DFT results

LuAs2P3 (P21/m)
functional: r2SCAN
E<sub>form</sub>: -0.55 eV per atom